{"formula": "ordered InAs0.25Sb0.75", "sg": "I-42m", "xc": "hybrid DFT (HSE06)", "theoretical maximum bandgap in the neighbourhood of the Fermi energy [eV]": 0.204, "theoretical occupied-unoccupied gap [eV]": 0.204}